Relaxed structures from a DFT study of interstitial Zn near the interface of amorphous SiO2 on amorphous InGaZnO4 (model 2)

They can include metastable forms and reference structures, such as a clean host or a free molecule. Learned potentials proposed many of the starting structures, and made any amorphous part.

A periodic cell (Ga20In20O150Si35Zn20), relaxed in r2SCAN:
245
Lattice="11 0 0 0 11 0 0 0 26.7144" pbc="T T T"
O 6.91 1.386 0.135
In 8.378 5.789 0.081
O 3.47 8.97 0.125
Zn 8.897 1.014 0.181
Zn 10.476 3.284 0.525
O 7.221 3.912 0.53
O 6.687 6.909 0.717
O 6.69 9.455 0.821
O 9.707 10.424 0.854
O 9.76 7.572 1.004
Zn 5.843 0.161 1.065
Ga 2.512 10.47 1.112
Zn 2.685 7.496 1.289
Zn 2.18 2.73 1.548
Zn 0.049 6.134 1.548
O 9.389 2.178 1.772
O 0.727 4.119 1.763
O 3.926 6.162 1.812
O 1.412 9.122 1.794
O 4.178 10.954 1.833
In 8.486 9.039 1.941
O 1.587 0.902 2.005
O 9.097 5.277 2.055
Zn 10.577 0.528 2.385
In 7.924 3.444 2.604
In 5.75 6.625 2.595
O 1.386 6.725 2.839
O 3.039 3.333 3.142
O 6.483 2.156 3.373
O 7.528 7.695 3.37
O 9.219 10.245 3.485
In 2.938 5.504 3.644
Ga 4.53 10.312 3.569
In 0.213 3.731 3.746
O 6.879 5.106 3.66
Ga 8.607 6.037 3.74
Ga 1.534 8.445 3.7
O 6.376 10.378 3.777
Zn 4.695 2.634 3.937
Zn 2.111 1.259 3.981
O 3.344 8.981 3.95
O 0.262 1.704 4.104
O 3.88 0.804 4.45
O 9.308 4.197 4.396
O 4.655 6.458 4.418
O 9.915 7.038 4.626
O 0.447 9.638 4.62
Ga 6.998 0.921 4.692
Ga 9.766 8.899 4.688
Zn 6.798 8.711 5.028
Zn 10.367 0.382 5.171
O 1.49 4.66 5.171
O 1.879 7.393 5.323
O 4.437 3.915 5.426
Ga 5.789 5.279 5.352
O 8.612 1.38 5.504
Ga 3.411 8.299 5.916
O 5.153 9.209 5.961
O 8.5 9.223 6
O 5.99 1.249 6.22
Ga 2.746 3.678 6.208
O 6.709 6.798 6.194
In 0.271 6.506 6.324
O 2.376 1.845 6.356
In 9.108 3.398 6.377
O 7.044 4.267 6.434
In 4.172 0.278 6.536
O 10.62 0.303 7.074
O 3.964 6.904 7.101
O 2.858 9.728 7.111
O 9.544 5.411 7.188
Zn 6.296 2.72 7.422
O 10.973 3.172 7.391
Ga 7.723 5.835 7.414
Zn 8.707 0.627 7.473
Ga 0.867 1.547 7.472
Zn 5.638 7.889 7.462
O 10.805 8.228 7.583
Ga 9.076 8.773 7.7
O 2.96 4.187 7.937
O 8.199 2.403 8.129
O 1.147 6.096 8.304
Ga 3.05 6.041 8.411
O 8.085 7.449 8.524
O 4.342 0.696 8.618
Zn 0.074 4.536 8.775
O 8.447 10.166 8.754
Zn 3.36 2.553 8.908
O 1.665 1.499 9.122
O 5.483 3.053 9.11
O 5.442 8.8 9.079
In 3.539 9.72 9.105
O 7.263 5.174 9.15
Ga 0.672 7.872 9.245
O 2.601 7.792 9.627
Ga 8.635 2.783 9.878
O 4.243 5.803 9.852
Ga 8.752 6.189 9.89
Ga 5.688 4.652 10.003
O 0.548 9.614 10.089
Zn 9.877 10.565 10.061
O 9.963 1.525 10.188
O 9.557 4.42 10.225
O 10.356 7.103 10.308
In 7.026 8.903 10.353
In 5.227 1.303 10.473
Ga 0.693 2.015 10.564
O 3.694 2.668 10.885
O 1.062 3.837 10.867
O 3.548 10.602 11.043
O 7.397 2.196 11.135
Ga 3.734 7.129 11.158
O 7.917 7.102 11.268
O 6.139 10.642 11.355
O 8.745 9.734 11.523
Ga 2.759 3.953 11.691
O 5.897 4.752 11.84
In 1.634 10.142 11.767
O 5.362 7.887 11.881
Zn 10.631 4.713 11.978
O 0.925 1.118 12.13
O 3.006 5.725 12.257
In 9.696 7.961 12.294
In 7.71 0.44 12.415
O 2.776 8.306 12.35
Zn 6.934 3.393 12.72
In 6.719 6.422 12.84
In 4.463 9.674 12.757
O 10.821 6.325 12.931
Zn 1.506 7.09 13.204
O 0.343 9.089 13.329
O 6.229 1.809 13.502
O 2.617 3.455 13.462
O 10.366 3.464 13.635
O 8.104 4.745 13.568
O 2.466 10.55 13.822
O 9.018 0.717 13.882
In 0.992 2.112 13.919
O 8.196 7.605 13.886
In 3.503 5.117 14.279
O 5.609 10.457 14.253
O 5.307 6.265 14.464
Si 1.176 9.889 14.509
Si 9.201 4.098 14.601
Si 5.647 0.981 14.779
O 0.204 0.095 15.039
O 2.213 6.535 15.111
O 4.197 1.563 15.236
Si 9.564 10.995 15.183
Si 8.207 8.125 15.414
O 9.022 9.505 15.403
O 8.317 3.034 15.455
O 4.064 8.27 15.701
O 1.675 2.493 15.763
O 9.885 5.011 15.776
Si 5.334 7.27 15.772
O 1.481 8.951 15.784
O 6.645 8.169 15.874
O 6.626 1.146 16.077
Si 3.207 2.435 16.144
Si 2.551 7.792 16.092
O 3.924 4.005 16.163
O 9.224 0.807 16.53
Si 8.008 1.863 16.518
O 8.908 7.238 16.551
O 5.128 6.24 17.01
Si 9.434 5.828 17.101
Si 4.673 4.758 17.449
O 3.215 1.963 17.679
O 2.54 7.51 17.67
O 5.934 3.904 17.902
O 8.268 5.07 17.933
O 7.989 2.427 18.029
O 10.61 6.141 18.168
O 0.783 0.757 18.375
Si 7.424 3.839 18.539
O 3.621 4.826 18.648
Si 2.041 1.761 18.765
O 1.391 3.163 19.243
Si 2.581 7.898 19.237
O 9.897 9.742 19.206
Si 10.868 0.033 19.517
O 3.001 9.433 19.498
Si 10.867 6.519 19.727
O 1.14 7.504 19.834
O 2.902 1.074 19.958
O 3.655 7.015 20.046
O 7.401 3.867 20.15
Si 3.781 5.418 20.154
O 9.911 1.113 20.283
O 9.677 7.399 20.411
O 0.11 5.114 20.521
Si 9.284 8.965 20.542
Si 2.556 10.607 20.531
Si 1.244 3.955 20.648
O 0.957 10.516 20.618
O 5.235 5.163 20.728
O 7.685 9.026 20.883
O 2.635 4.704 21.032
Si 6.483 4.402 21.372
Si 9.358 0.567 21.716
O 7.734 0.515 21.794
O 0.971 2.821 21.768
O 9.797 9.96 21.774
O 3.18 10.513 21.99
Si 7.218 9.987 22.138
O 5.894 3.168 22.233
O 7.273 5.454 22.275
O 5.628 9.818 22.262
O 9.99 1.481 22.884
Si 4.408 10.563 23.009
Si 0.419 2.204 23.144
O 8.77 7.38 23.334
O 4.951 1.024 23.421
O 9.551 4.944 23.397
Si 8.21 5.865 23.518
Si 5.34 2.569 23.604
O 7.838 9.736 23.625
O 1.34 1.148 23.981
O 3.954 3.276 24.137
O 0.404 3.407 24.21
O 0.873 5.932 24.293
Si 8.835 8.66 24.326
O 3.865 9.863 24.352
Si 10.709 4.818 24.487
O 6.466 2.82 24.755
O 3.084 7.327 24.767
O 10.295 9.112 24.77
O 7.516 5.654 24.932
Si 3.921 8.6 25.341
Si 2.02 6.273 25.377
O 5.483 8.181 25.381
Si 1.161 1.177 25.606
Si 3.45 3.44 25.658
O 8.069 8.25 25.722
O 2.774 4.889 25.854
O 10.17 4.821 26.038
O 10.71 1.679 26.122
O 2.321 2.318 26.186
O 1.535 10.727 26.213
Si 6.346 2.871 26.377
Si 6.644 8.218 26.465
O 4.722 3.107 26.652
O 1.287 6.967 26.653
In 0.043 8.973 26.684

A periodic cell (Ga40In40O300Si70Zn41, charge +2), relaxed in HSE06:
491
Lattice="11 11 0 -11 11 0 0 0 26.7144" pbc="T T T"
O 1.3 6.974 0.009
O 6.888 12.285 0.008
In -2.652 16.686 0.017
In -0.009 9.035 0.082
O 3.528 9.034 0.1
O -7.503 9.065 0.139
Zn 8.903 12.047 0.089
O -4.108 12.363 0.117
Zn -2.103 12.034 0.158
Zn -0.449 14.346 0.466
O 7.129 14.783 0.485
O -3.805 14.886 0.506
Zn -0.524 3.4 0.627
O -4.277 6.873 0.745
O 6.734 6.86 0.682
O 6.693 9.377 0.833
O 9.707 10.47 0.834
Zn 5.773 11.045 0.847
O -4.132 9.428 0.954
O -1.271 10.511 0.973
Zn -5.129 11.059 1.008
Ga -8.477 10.534 1.133
Ga 2.516 10.544 1.061
O -1.147 18.659 1.071
Zn 2.778 7.557 1.248
Zn 2.737 18.609 1.288
O -1.092 7.796 1.41
Zn 0.094 17.18 1.534
Zn 2.143 2.738 1.597
Zn 2.177 13.698 1.569
O -1.666 2.187 1.699
O 4.045 6.176 1.729
Zn 0.07 6.278 1.702
O -1.613 13.323 1.671
O 1.481 9.183 1.774
O -6.798 11.016 1.827
O 4.189 11.01 1.792
O 0.746 15.16 1.811
O 4.025 17.317 1.799
O 1.435 20.173 1.833
O 0.764 4.221 1.907
In 8.526 9.066 1.91
O -2.015 5.204 1.953
O 1.564 11.922 2.009
O -1.95 16.319 2.009
O -9.392 11.931 2.076
Zn -0.368 0.681 2.224
In -2.394 9.199 2.281
Zn -0.52 11.783 2.396
In -3.174 3.366 2.572
In -5.187 6.736 2.63
In 5.812 6.664 2.566
In -3.08 14.48 2.571
O 1.589 6.823 2.882
O 1.438 17.747 2.886
O 3.204 14.427 2.957
O 3.207 3.254 3.118
In 2.978 5.331 3.345
O 7.541 7.709 3.372
O -4.393 13.097 3.378
O 6.421 13.102 3.398
In 2.976 16.415 3.41
O -3.381 7.663 3.471
O 9.269 10.244 3.484
Ga -6.488 10.325 3.533
Ga 4.541 10.323 3.5
O -2.087 10.849 3.524
O -4.215 5.135 3.642
Ga -2.413 5.974 3.65
Ga 1.612 8.568 3.593
O -4.157 16.138 3.65
O 3.523 8.812 3.724
Ga -2.362 17.04 3.712
Ga 1.564 19.47 3.685
O -7.593 8.897 3.831
O -4.674 10.243 3.776
In 0.203 14.704 3.768
In 0.038 4.011 3.873
O 6.348 10.335 3.885
Zn 4.595 13.53 3.928
Zn 1.848 11.786 4.036
Zn -6.169 13.499 3.999
O 0.255 1.924 4.075
Zn -8.867 12.487 4.123
O 0.173 12.722 4.157
O -1.969 3.891 4.311
O -0.725 6.21 4.347
O 4.543 6.393 4.424
O -6.448 6.476 4.45
Ga -3.657 11.726 4.427
O 3.739 11.693 4.438
O -1.696 15.248 4.374
O 0.871 10.017 4.543
O -7.103 11.746 4.532
O -1.046 18.05 4.603
Ga 6.925 11.912 4.73
Ga -1.267 19.889 4.66
O 0.453 20.638 4.7
Zn 10.233 11.555 4.931
O 1.643 4.794 5.12
Zn -4.082 8.74 5.122
Zn 6.785 8.721 5.091
Zn -0.919 11.177 5.112
O 1.509 15.701 5.145
Ga -5.225 5.24 5.33
Ga -5.172 16.236 5.331
O 4.419 14.917 5.359
Ga -7.293 7.842 5.546
O 1.773 7.841 5.511
Ga 3.719 7.827 5.47
O -6.418 14.817 5.48
O 1.845 18.602 5.463
O 8.529 12.292 5.581
O -2.351 12.46 5.592
O -5.915 9.091 5.982
O 5.025 9.114 5.99
O 8.512 9.172 6.003
O -2.635 9.616 6.09
Ga 2.847 3.782 6.171
In 0.284 6.404 6.169
O -4.323 6.797 6.157
O 6.651 6.781 6.187
O -4.779 12.022 6.249
O 5.873 12.271 6.203
O -8.649 12.993 6.213
Ga 2.772 14.713 6.19
In -2.028 3.378 6.337
In 0.312 17.384 6.257
Ga 1.072 9.539 6.416
O 2.443 12.89 6.406
In -1.898 14.345 6.381
O -3.903 15.266 6.406
O -4.021 4.265 6.468
In -6.633 11.111 6.542
In 4.096 11.289 6.538
Zn 1.029 20.641 6.625
O -0.183 0.301 6.85
O 0.018 11.059 6.862
O 3.931 6.786 7.034
O -1.493 5.406 7.105
O -1.427 16.395 7.129
O 3.993 17.78 7.094
O -0.136 3.195 7.277
O -8.227 9.939 7.255
O 2.661 9.92 7.259
Zn -3.059 11.454 7.268
Zn -4.727 13.723 7.33
Ga 0.909 1.697 7.356
Ga -3.291 5.86 7.371
O -0.134 8.373 7.42
Ga 0.898 12.549 7.434
O -0.064 14.106 7.4
Ga -3.255 16.824 7.372
Zn -5.4 7.825 7.517
Zn 5.545 7.823 7.513
Zn 8.842 11.616 7.473
Zn 6.272 13.678 7.452
Ga -1.959 8.879 7.599
O -0.132 19.303 7.553
Ga -1.937 19.739 7.711
O 2.897 4.216 7.928
O 2.926 15.19 7.935
O -2.86 13.328 8.119
O 8.189 13.368 8.124
O 1.06 6.14 8.183
O 1.106 17.096 8.283
Ga 2.983 6.054 8.402
O -2.82 7.468 8.4
Ga 3.019 17.029 8.427
O -2.891 18.404 8.47
Zn -0.105 4.604 8.631
O -6.566 11.684 8.605
O 4.359 11.672 8.631
O 8.56 10.184 8.701
O -2.6 10.187 8.775
Zn 0.047 15.508 8.767
Zn 3.32 13.547 8.908
Zn -7.617 13.57 8.882
O -9.345 12.582 9.021
O -5.559 14.097 9.02
O -3.8 5.287 9.107
O -5.554 8.82 9.076
O 5.41 8.786 9.098
O 1.627 12.495 9.116
O 5.484 14.065 9.133
O -3.769 16.196 9.101
Ga 0.655 7.865 9.232
In 3.533 9.745 9.172
In -7.443 9.752 9.171
Ga 0.673 18.837 9.301
O 2.563 7.768 9.55
O 2.59 18.78 9.603
O 4.232 5.845 9.814
Ga -2.387 13.731 9.832
Ga -2.363 2.737 9.88
Ga -2.296 6.228 9.854
O 4.209 16.803 9.864
Ga -2.296 17.168 9.885
O 0.517 9.615 10.03
Zn -1.164 10.6 10.038
Ga -5.335 15.669 9.953
Ga 5.676 15.684 9.987
O -1.011 1.505 10.11
O 0.524 20.597 10.098
O -1.49 4.423 10.159
O -0.686 7.124 10.226
Zn 9.828 10.537 10.151
O -1.044 12.534 10.228
O -1.485 15.4 10.188
In -3.962 8.98 10.332
O -0.711 18.123 10.273
In -5.711 12.359 10.437
Ga 0.707 2.011 10.514
In 6.88 8.854 10.501
In 5.227 12.348 10.475
Ga 0.686 13.007 10.577
O 1.055 3.807 10.9
O -7.271 13.68 10.855
O 3.67 13.67 10.876
O 1.039 14.828 10.871
O -7.497 10.602 11.063
O 3.474 10.579 11.075
O -3.643 13.176 11.102
O 7.41 13.163 11.147
Ga 3.716 7.091 11.167
O -3.123 7.157 11.219
Ga 3.708 18.111 11.184
O -4.885 10.661 11.332
O 6.061 10.664 11.344
O -3.135 18.072 11.265
O 8.639 9.7 11.535
O -2.267 9.755 11.526
Ga 2.749 3.908 11.7
Ga 2.73 14.941 11.704
In -9.402 10.13 11.783
In 1.558 10.123 11.752
O -5.091 15.754 11.785
O 5.943 15.766 11.804
O -5.683 7.89 11.891
O 5.326 7.899 11.912
Zn -0.395 4.672 11.961
Zn -0.416 15.679 11.975
O 0.912 1.115 12.089
O 0.933 12.113 12.144
O 3.015 5.682 12.255
In -1.35 7.968 12.277
O -8.268 8.298 12.335
O 2.717 8.266 12.283
O 2.996 16.705 12.271
In -1.358 18.947 12.301
In -3.334 11.431 12.437
In 7.589 11.408 12.479
Zn -4.097 14.382 12.696
Zn 6.953 14.403 12.717
O -0.216 6.334 12.829
In -4.308 6.44 12.814
In -6.578 9.666 12.75
In 4.348 9.667 12.808
O -0.209 17.326 12.863
In -4.303 17.379 12.862
Zn 1.473 7.049 13.184
Zn 1.467 18.084 13.225
O 0.312 9.079 13.291
O 0.302 20.072 13.321
O 2.625 3.418 13.463
O -4.783 12.803 13.501
O 6.172 12.848 13.499
O 2.578 14.454 13.469
O -0.63 3.447 13.63
O -2.882 4.735 13.568
O -0.672 14.458 13.635
O -2.938 15.711 13.59
O -8.595 10.547 13.813
O 2.451 10.468 13.812
In 0.99 2.088 13.898
O -2.832 7.593 13.854
O 8.948 11.627 13.885
O -2.006 11.698 13.874
In 0.951 13.126 13.924
O -2.841 18.576 13.883
O -5.425 10.459 14.216
O 5.59 10.494 14.196
In 3.468 5.082 14.295
In 3.47 16.102 14.298
O -5.715 6.236 14.44
O 5.267 6.234 14.45
Si -9.874 9.875 14.506
Si 1.139 9.852 14.493
Si -1.796 4.075 14.601
Si -1.832 15.076 14.619
Si -5.371 11.969 14.773
Si 5.601 12.004 14.771
O -10.853 11.07 15.031
O 0.182 11.069 15.008
O 2.17 6.506 15.071
O 2.188 17.53 15.098
Si 9.514 10.939 15.194
Si -1.457 10.968 15.168
O 4.145 12.548 15.235
O -6.805 12.56 15.244
O -2.667 2.988 15.428
Si -2.813 8.1 15.389
O 9.014 9.436 15.422
O -1.996 9.476 15.361
Si -2.846 19.087 15.417
O -2.683 14.002 15.48
O 4.01 8.241 15.643
O 1.67 2.45 15.74
Si -5.685 7.242 15.746
Si 5.288 7.253 15.748
O -6.95 8.247 15.66
O -1.12 4.982 15.78
O -4.372 8.136 15.844
O 6.581 8.176 15.823
O 1.42 8.901 15.756
O 1.639 13.472 15.76
O -1.139 16.005 15.769
O 1.462 19.936 15.765
Si 2.505 7.757 16.061
O -4.378 12.101 16.055
O 6.583 12.162 16.058
Si -7.808 13.417 16.149
Si 2.54 18.788 16.075
O 3.884 3.999 16.171
Si 3.164 13.418 16.155
O 3.876 14.988 16.167
O -2.098 7.213 16.509
O 9.158 11.748 16.533
O -1.791 11.762 16.522
Si -3.007 12.816 16.521
Si 7.981 12.843 16.503
O -2.221 18.165 16.561
O -5.9 6.216 16.977
O 5.088 6.236 16.988
Si -1.591 5.81 17.093
Si -1.591 16.799 17.109
Si 4.673 4.746 17.44
Si 4.645 15.744 17.441
O 2.517 7.468 17.63
O 2.546 18.515 17.647
O 3.176 12.94 17.682
O -7.793 12.962 17.683
O -5.038 14.903 17.814
O -2.779 5.062 17.89
O 5.904 14.881 17.87
O -3.049 13.357 18.035
O 7.968 13.422 18.004
O -2.68 15.986 17.976
O -0.409 17.187 18.139
O -0.444 6.127 18.184
O -10.202 11.78 18.397
O 0.746 11.768 18.403
Si -3.609 3.829 18.507
Si -3.59 14.783 18.528
O 3.612 15.84 18.648
O 3.68 4.8 18.682
Si -8.943 12.77 18.792
Si 2.017 12.752 18.786
Si 2.566 7.886 19.19
O -1.138 9.748 19.24
Si 2.577 18.921 19.209
O -1.089 20.777 19.212
O 1.423 3.174 19.275
O 1.398 14.168 19.254
O 2.964 9.43 19.415
O -7.999 9.454 19.453
Si -0.156 11.03 19.544
Si 10.89 11.054 19.538
Si -0.144 6.516 19.731
Si -0.136 17.555 19.698
O 1.134 7.49 19.793
O 1.131 18.541 19.792
O 3.655 7.032 20.002
O -8.073 12.077 19.972
O 2.881 12.051 19.967
O 3.637 18.041 20.03
O -3.632 3.863 20.113
O -3.681 14.805 20.129
Si 3.776 16.45 20.145
Si 3.804 5.444 20.168
O -1.056 1.14 20.303
O -1.101 12.107 20.322
O -1.304 7.406 20.443
O -1.315 18.431 20.398
O 0.122 5.12 20.528
Si -8.422 10.603 20.519
Si 2.541 10.568 20.494
O 0.122 16.149 20.479
Si -1.701 19.997 20.54
Si -1.707 8.966 20.587
O -10.019 10.526 20.627
O 0.945 10.486 20.611
Si 1.247 14.99 20.636
Si 1.268 3.979 20.668
O 5.239 16.226 20.701
O -5.751 16.24 20.783
O 7.705 9.064 20.88
O 2.651 4.743 21.043
O -3.295 9.006 20.962
O 2.639 15.73 21.027
Si 6.474 15.437 21.329
Si -4.525 15.402 21.369
Si 9.385 11.594 21.727
O 1.001 2.859 21.803
O -1.187 9.966 21.814
O 9.812 9.986 21.777
O 7.763 11.548 21.807
Si -1.634 11.569 21.761
O 0.951 13.878 21.769
O 3.186 10.397 21.936
O -3.25 11.491 21.89
O -7.776 10.457 21.962
Si 7.252 10.02 22.138
O -3.682 5.477 22.195
Si -3.739 9.957 22.227
O -5.147 14.198 22.243
O 5.85 14.228 22.196
O -3.63 16.404 22.224
O -5.326 9.794 22.348
O 5.666 9.846 22.255
O -0.984 1.502 22.899
O -1.011 12.521 22.901
Si -6.578 10.548 23.01
Si 4.404 10.553 22.952
Si 0.414 13.253 23.14
Si 0.434 2.239 23.165
O 4.849 12.059 23.302
O -2.253 18.419 23.296
O -1.468 4.911 23.418
O -2.174 7.346 23.382
O -6.091 12.033 23.398
O -1.338 16.052 23.377
Si -2.797 5.849 23.481
Si 5.272 13.584 23.53
Si -2.735 16.881 23.466
O 7.862 9.771 23.634
Si -5.698 13.571 23.597
O -3.114 9.684 23.713
O -9.658 12.185 24.02
O 1.331 12.178 23.957
O 3.909 14.296 24.108
O 0.41 3.433 24.24
O -7.072 14.28 24.152
O 0.426 14.447 24.219
O 3.918 9.868 24.324
O 1.003 16.963 24.315
Si -2.152 19.673 24.309
O 0.836 5.959 24.355
Si -2.102 8.609 24.389
O -7.125 9.851 24.351
Si -0.313 4.829 24.512
Si -0.203 15.892 24.477
O -4.566 13.798 24.746
O 6.411 13.769 24.681
O -3.587 5.614 24.841
O 3.055 7.352 24.796
O -0.691 20.1 24.771
O -0.66 9.093 24.856
O -3.446 16.632 24.865
O 3.259 18.301 24.877
Si 3.939 8.61 25.316
Si 1.996 6.299 25.42
O 5.491 8.147 25.38
Si -6.979 8.645 25.392
Si 2.128 17.288 25.425
O -5.394 8.357 25.511
Si 1.163 1.24 25.638
Si 1.137 12.195 25.574
Si 3.426 14.415 25.636
Si 3.446 3.468 25.671
O 8.095 8.24 25.709
O -2.804 8.13 25.805
O 2.776 4.918 25.87
O 2.824 15.881 25.915
O -0.894 4.837 26.047
O -0.769 15.907 26.023
O -0.309 12.701 26.091
O -0.263 1.764 26.188
O 2.317 2.362 26.231
O 1.526 10.759 26.195
O 2.274 13.334 26.169
O -9.487 10.786 26.262
Si 6.285 13.755 26.292
Si 6.671 8.166 26.438
Si -4.682 13.838 26.362
Si -4.213 8.229 26.57
O 4.683 13.98 26.599
In -2.802 5.575 26.709
O -6.287 14.117 26.655
O 1.363 17.998 26.675
In 0.058 20.019 26.675
